* the transition state in the aqueous cleavage of the Ge-H bond of GeH2(SiH3)-H (a cluster model of SiGe) by F⁻, 3 further explicit waters, etchant at 1 mol/L, direct path with no adduct; at this point: Ge-F forms, Ge-O forms, Ge-H breaks and H transfer: B3LYP-D4/C-PCM distance between the central Ge and the leaving H 2.117 Å, imaginary frequency (absolute value) 585 cm^-1
* transition state in the aqueous oxidation of the Ge-H bond of GeH2(GeH3)-H (a cluster model of germanium) by H2O2 with HCl, 3 further explicit waters, etchant at 1 mol/L, its parts already together, one-step oxidation; at this point: Ge-O forms, H-O forms, Ge-H breaks and O-O breaks: B3LYP-D4/C-PCM distance between the central Ge and the leaving H 1.621 Å, imaginary frequency (absolute value) 807 cm^-1, d(Ge–O) of the forming bond 3.034 Å, angle θ between the incipient bond and the bond to the leaving group (LG) 8 °
* transition state in the aqueous oxidation of the Ge-H bond of GeH(SiH3)2-H (a cluster model of SiGe) by H2O2 with NH3, 3 further explicit waters, etchant at 1 mol/L, its parts already together, one-step oxidation; at this point: Ge-O forms, H-O forms, Ge-H breaks, O-O breaks and H transfer: B3LYP-D4/C-PCM distance between the central Ge and the leaving H 1.646 Å, imaginary frequency (absolute value) 765 cm^-1, d(Ge–O) of the forming bond 2.813 Å, angle θ between the incipient bond and the bond to the leaving group (LG) 17 °